aqueous Sn(OH)2F-OSn(OH)3 + OH⁻ reaction (Sn–O cleavage, SnO2 cluster model), 3 additional explicit water molecules, 1 M etchant, hydrolysis / ωB97M-V/SMD//B3LYP-D4 (remark: this method missed its lab check; the metal has fewer neighbors than in many solids, so may react far more easily than its film; the metal may hold too few waters; ωB97M-V's barriers on metals are below measured ones; forms with a further bridge, which can be much lower, were left out) / largest free energy barrier at 25 °C measured from the reactants or any preceding minimum: 48.0 kJ mol⁻¹ / log10 of the per-bond transition state theory rate in s⁻¹ at 25 °C in 1 M etchant: 4.4
clean RuAl(110), C atom (bonded to 3 H and C; one of 2 alike) of intact adsorbed ZnEt2, surface coverage 1.00 nm⁻² / r²SCAN ΔSCF on r²SCAN+rVV10 geometries (remark: its lab check passed, but had no case like this; at best metastable, as a reacted form is lower) / C 1s binding energy (referenced to the Fermi level, calibrated to one measured line): 284.37 eV
acid attack by aqueous H3O⁺ on Si(OH)3-OH that hydrolyzes its Si-O bond, associative attack at 1 molar etchant, with 3 more water molecules included explicitly / B3LYP-D4/C-PCM (remark: this method missed its lab check; probably too high, as the hydronium must stay beside the bond) / Gibbs energy change at 25 °C on going from the structure at the foot of the ωB97M-V barrier to the one at its top: 73.7 kJ mol⁻¹
amorphous 3:2:1 indium-gallium-zinc oxide, H atom (neighbours In at 1.87 Å (which has 4 O), In at 1.89 Å (4 O); nearest O at 2.31 and 2.34 Å) at an O vacancy holding one H (charge -1; as H on metal; the missing O was bonded to 3 In and 1 Ga; nearest metals Ga at 1.6 Å, In at 1.7 Å, In at 2.3 Å, In at 2.5 Å and Ga at 3.7 Å) / DFT-r2SCAN (remark: such values missed their lab check, which had only other elements; a learned potential made the glass; it may ionize in a larger cell; metals trap two of the electrons, and in HSE06 such forms are almost never as stable as charge +1) / ²H quadrupole coupling C_Q (eQV_zz/h): 0.065 MHz / η_Q: 0.08
Pd2Si (palladium silicide) (space group P-62m, hexagonal), Pd self-interstitial, lowest-energy non-dumbbell interstitial found, in an open site / RPBE + dilute-defect thermodynamics with r²SCAN vibrations (remark: not checked against measurements; the vibrations may not be converged with the k-points; the crystal distorts easily, so it may depend on the cell; may be far off, as the crystal is nearly unstable) / base-10 logarithm of the equilibrium number of defects per lattice site at 400 °C in the stoichiometric compound: -7.8 / log₁₀ of the thermal-equilibrium defect concentration per lattice site at 400 °C for an 0.2 at.% Pd excess: -5.2 / log₁₀ of the thermal-equilibrium defect concentration per lattice site at 400 °C for an 0.2 at.% Si excess: -10.8
cerium-doped ZrO2, antipolar orthorhombic phase (Pbca), dopant concentration 6.25% of cation sites, in-plane cell vectors of the polar phase's (001) plane scaled by -1% biaxial strain, own orientation of lowest energy, one special quasi-random Zr30Ce2O64 cell / DFT-r2SCAN (remark: not checked against measurements) / total energy difference with respect to the Pca2_1 ferroelectric film: -11.4 meV per formula unit
amorphous SiO2 with 4.1 Si-CH3 per nm², reaction Ru(tmm)(CO)3 → Ru(tmm)(CO)2* + CO (Ru(tmm)(CO)3 = tricarbonyl(trimethylenemethane)ruthenium), 1.45 nm² cell / optB88-vdW//r²SCAN+rVV10 (remark: r2SCAN+rVV10 missed its lab check on barriers; may include the release of crowding strain; one patch of a glass that a learned potential made; the saddle may be that of another motion; the slab may have a lower form) / activation energy E_a referenced to the adsorbed state: 1.76 eV / ΔE‡ relative to the separated reactants: 1.04 eV
two-atom system of uncharged V and Zn in free space, lowest state found, E(AB) − E(A) − E(B) / scalar-relativistic ωB97M-V (remark: not checked against measurements) / interaction potential at an internuclear distance of 0.6 Å: 615.1 eV / interaction potential at an internuclear distance of 0.7 Å: 352.3 eV / interaction potential at an internuclear distance of 0.8 Å: 215.3 eV / interaction potential at an internuclear distance of 0.9 Å: 136.1 eV / interaction potential at an internuclear distance of 1 Å: 87.21 eV / interaction potential at an internuclear distance of 1.1 Å: 56.29 eV
monoclinic ZrO2, F-on-O substitution, O site (3 × Zr, 2.05–2.16 Å), q = +1 / DFT-r2SCAN / 2-atom average of the O net atomic charge (Bader) at 2.9 Å from the defect center: -1.35 e / Bader charge of one O atom 3.0 Å from the defect center: -1.36 e / Bader charge of one O atom 3.3 Å from the defect center: -1.36 e / Bader charge of one O atom 3.6 Å from the defect center: -1.35 e / Bader charge of one Zr atom 3.7 Å from the defect center: 2.66 e / Bader charge of one O atom 4.0 Å from the defect center: -1.34 e
a-InGaZnO4 with OH coverage of 6.9 nm⁻², F atom (bonded to Si; F-Si 1.63 Å; one of 2 alike) of intact adsorbed SiF4, surface coverage 0.86 nm⁻² / r²SCAN ΔSCF on r²SCAN+rVV10 geometries (remark: not checked against measurements; one small patch, and a learned potential made the glass; the surface is metastable, as it has a lower form; a bond of the surface opens) / F 1s XPS chemical shift referenced to the F atom bonded to Si in the free SiF4 molecule: -4.02 eV / F 1s CLS in the initial-state approximation, relative to F bonded to Si in isolated SiF4 molecules: -2.50 eV / final-state contribution to the F 1s core-level shift relative to F bonded to Si in gas-phase SiF4: -1.52 eV
adsorbed C atom on the Pd(111) surface, 1.7 carbon atoms per square nanometre, energetically most favourable site / BEEF-vdW on rescaled rev-vdW-DF2 geometries (remark: the same calculation in rev-vdW-DF2 missed its lab check on pure metals) / adsorption energy of carbon with respect to gaseous CH4 less 2 H2 (negative values are exothermic): 2.00 eV
CoSi2 (cobalt silicide) (space group Fm-3m, cubic), H atoms randomly occupying interstitial sites, c = 5.8/100 per lattice site, no phonons, direction-averaged / PBEsol + Kubo-Greenwood (remark: not checked against measurements; the extrapolation to zero broadening is over 20% unsure) / residual (zero-temperature) resistivity: 7.5 μΩ·cm / residual electrical resistivity normalized by defect concentration: 1.3 μΩ cm per % of sites